With HSE06, we obtain for a neutral vacant Sr site in Sr$_{2}$Zn$_{3}$Ga$_{5}$ [P-4m2] (30-atom cell, from the pure elements) (remark: doubtful: it includes the strain energy of another functional's geometry) a defect formation energy of 3.17 eV. Calculations on Ir$_{3}$Ru [Fmmm] with r2SCAN yield a lattice constant a of 5.420 Å, a lattice constant b of 5.424 Å, a lattice constant c of 7.672 Å, a density of 19.96 g/cm³, a mean distance to the nearest neighbour of 2.710 Å and a mean distance from Ru to its 12 nearest neighbours of 2.712 Å. Calculations on a (010)-oriented surface of Tl$_{2}$Te$_{3}$ [C2/c] (12.9 Å film) with r2SCAN yield an ionization potential of 4.78 eV. Calculations on a Te substitutional on Se (site 4 of 5) in Hf$_{4}$S$_{3}$Se$_{5}$ [P3m1] (1 in 20) with PET-OMat-S+D3(BJ) (machine-learned potential) yield a substitution energy of 0.87 eV. With HSE06, we obtain for a neutral As vacancy in KNa2AsS4 [I-42m] (32-atom cell) a calculated widest gap near the Fermi level of 1.010 eV, a calculated gap between filled and empty levels of 0.430 eV, a net spin moment of the cell of 1 μB and a largest spin moment on one atom of 0.112 μB. Calculations on a (110)-oriented surface of Ir$_{4}$Rh [I4/m] (4.3 Å film) with r2SCAN+SOC yield a work function of 5.11 eV. Calculations on Mo$_{2}$CoB$_{2}$ [Immm] with LDA yield a density of states within about 0.2 eV of the Fermi level of 0.536 states/eV per atom. With r2SCAN+rVV10, we obtain for a sheet of orthorhombic SiP2 [Pnma] (1 layer) an ionization potential of 5.91 eV. Calculations on Ti$_{7}$Rh [Immm] with MACE-MPA-0 (machine-learned potential) yield an energy of formation of -0.21 eV per atom. Calculations on Ni2Cu [C2/c] with PBEsol+DMFT yield a calculated band gap of 0.00 eV. With TASK, we obtain for the (10-10) surface of Zr3Rh2PdAl3 [P-62m] (18.5 Å film) a work function of 3.39 eV. With BEEF-vdW, we obtain for an Ag substitutional on Li in LiLa$_{2}$FeO$_{6}$ [R-3] (1 in 4) (remark: not the ground state) a net spin moment of the cell of 12 μB and a largest spin moment on one atom of 2.367 μB. Calculations on Fe$_{4}$PtNi [P2/m] with r2SCAN yield a net moment of 2.06 μB per atom. Calculations on BaFeAl$_{3}$ [Pm-3m] with PBEsol yield a density of states within about 0.4 eV of the Fermi level of 0.384 states/eV per atom. With BEEF-vdW, we obtain for a (001)-oriented surface of TiPd$_{2}$ [I4/mmm] (8.6 Å film) (remark: doubtful: it includes the strain energy of another functional's geometry) a surface energy of 1.53 J/m². Calculations on YMoN$_{3}$ [Ama2] with HSE06 yield a calculated smallest direct gap of 2.342 eV.